Simulation summary

formula; system; method; remark; result
rutile stannic oxide; magnesium-on-tin substitution (Mg_Sn), net magnetization 1 μB (q = -1), 0 μB (q = -2); r2SCAN; "from an extrapolated curve; such values missed their lab check"; "Franck–Condon relaxation energy in charge state -1 after a vertical transition from charge state -2 0.38 eV; Huang–Rhys factor in charge state -1, starting from the geometry of charge state -2 6.4"
an O dangling bond (backed by one Hf) with F in place of the O near the interface of amorphous HfO2 on monolayer MoS2; 2.0 Å into the amorphous HfO2 from interface 1; HSE06+D3(BJ); "one site in one model; not checked against measurements"; passivation reaction energy (negative if exothermic) exchanging atoms with F2 molecules and O2 molecules (Fermi level at mid-gap of monolayer MoS2) -3.55 eV
subsurface N migration toward the (10-10) surface of Ru; subsurface (up to 2.15 Å deep) → surface, most stable site of each, for the weakest-bound N at 10.1 atoms/nm² (7/cell), others still adsorbed; RPBE on rescaled rev-vdW-DF2 geometries; "not checked against measurements; metastable, as a structure with another adatom moved lies lower; the saddle leads to a state with another adatom moved"; overall activation barrier Ea (not ZPE-corrected) 0.30 eV
reaction MoH2Cp2* + O* → MoH2(cyclo[CCHCHCHCH])(Cp)* + OH* on Mo(111); -; rev-vdW-DF2; "this method missed its lab check; an adsorbate's ring lies on the surface, and has nearly left its metal; further bonds break past the saddle"; Ea relative to separately adsorbed reactants 1.28 eV
SiH3N(CH3)2 adsorbed on Si-terminated Mo3Si(110) precovered with 8.9 Cl per nm²; 1.35 nm² cell; RPBE//rev-vdW-DF2; "the same calculation in rev-vdW-DF2 missed its lab check on clean surfaces; it binds differently on the clean surface"; shift in adsorption energy vs. the clean surface (positive if weaker) 1.22 eV
amorphous Ga-Zn oxide (Ga:Zn = 1:5); O atom (neighbours Ga at 1.92 Å (which has 4 O), Zn at 1.93 Å (4 O), Zn at 2.10 Å (4 O), Zn at 2.13 Å (4 O)), defect-free, quenched sample 5; r2SCAN; "not checked against measurements; a learned potential made the glass"; O 1s binding energy shift without final-state effects, relative to the O average in the defect-free film 0.19 eV
amorphous In-Ga-Zn oxide (In:Ga:Zn = 1:3:2); "H atom (of a hydroxyl; nearest O at 0.987 and 1.90 Å; its O has Zn at 2.08 Å (which has 4 O), Zn at 2.08 Å (4 O), In at 2.17 Å (6 O)) at interstitial H (charge +1; as a hydroxyl; nearest metals Zn at 2.5 Å, Zn at 2.5 Å, In at 2.6 Å, In at 2.7 Å and In at 2.8 Å)"; LAK on r²SCAN geometries; "such values missed their lab check, which had only other elements; a learned potential made the glass"; "nuclear quadrupole coupling constant C_Q of ²H 0.227 MHz; quadrupolar asymmetry parameter ηQ 0.02"
bare MgO(100); one impact of a neutral 50 eV Ar atom, incident along the normal, on a line that passes 0.62 Å from O at the top and 1.48 Å from Mg at the top, slab at 0 K, depths below the host's highest atom, negative above it; r²SCAN molecular dynamics; one trajectory, not a mean; "depth of the projectile at t = 24.6 fs -0.49 Å; depth of the projectile at t = 33.9 fs 0.15 Å; depth of the projectile at t = 88.4 fs 0.87 Å; depth of the projectile at t = 148.2 fs -0.72 Å; depth of the projectile at t = 192.1 fs -1.97 Å; depth of the projectile at t = 264.1 fs -3.88 Å"